Simulation summary

Crystal & Space group & System & Theory & Remark & Result \\
\hline
AgCuAu2Sn2 & Cmme & (110) surface, 10.6 Å film & r²SCAN & - & density of states within about 0.2 eV of the Fermi level 0.343 states/eV per atom \\
Ag2RuBr6 & R-3 & - & rVV10 & - & bulk modulus 27 GPa \\
Nb2WS5Se & Cm & - & r²SCAN+D3(BJ) & - & calculated band gap 0.0 eV \\
VGeSb & - & film, in (100) orientation,, about 7 Å thick (on the ordered crystal's own axes), with Ta for the outermost V & PBEsol+DMFT & - & largest lasting moment of a d shell in the paramagnet 0.370 μB; largest instantaneous moment of a d shell 1.934 μB; mass enhancement of the quasiparticles 1.139 \\
monoclinic YSeO$_{3}$F & P2$_{1}$/m & - & LAK & - & calculated widest gap near the Fermi level 4.426 eV; calculated gap between filled and empty levels 4.426 eV \\
beta-silver cadmium iodide & I$\bar{4}$2m & (1 0 1) slab, 17.0 Å film & TASK & - & electron affinity 2.9 eV \\
monoclinic RhPd$_{4}$Pt$_{4}$ & Cm & - & v2-sregTM & - & density of states within about 0.4 eV of the Fermi level 1.643 states/eV per atom \\
cubic Nb$_{6}$IrAu & Pm$\bar{3}$ & - & PET-OMat-S (machine-learned potential) & - & Poisson's ratio (Hill average) 0.340; longitudinal speed of sound in a polycrystal 5.063 km/s; transverse speed of sound in a polycrystal 2.494 km/s; elastic Debye temperature 319.9 K \\
tetragonal NaCd$_{2}$InS$_{4}$ & I$\bar{4}$2m & (1 0 0) slab, 6.0 Å film & GGA-PBEsol & - & ionization energy 5.6 eV \\
tetragonal Mg$_{2}$HfIn & P4/mmm & Cd$_{\mathrm{In}}$ center, 1 in 8 & HSE & - & substitution energy 0.6 eV \\
BaPdAg2In4 & R-3m & (10-10) surface, 6.7 Å film & r²SCAN & - & surface energy 0.8 J/m2 \\
Ca3Al3Si2NbO14 & P321 & Ge substituting for Al, 1 in 6 & vdW-DF2 & - & calculated widest gap near the Fermi level 3.590 eV; calculated gap between filled and empty levels 0.290 eV \\
hexagonal Pd$_{2}$InSb & P$\bar{6}$m2 & - & r²SCAN & - & lattice constant a 4.104 Å; lattice constant c 5.545 Å \\
orthorhombic Nb$_{5}$Pt & Cmmm & - & r²SCAN & - & density of states within about 0.4 eV of the Fermi level 0.824 states/eV per atom \\
VCr & Fd-3m & - & optB86b-vdW & - & density of states within about 0.2 eV of the Fermi level 0.940 states/eV per atom; mean Fermi velocity 4.575 10⁵ m/s \\
trigonal Zr$_{2}$S & P$\bar{3}$m1 & Te$_{\mathrm{S}}$ center, 1 in 9 & r²SCAN+SOC & doubtful: it includes the strain energy of another functional's geometry & substitution energy 3.2 eV \\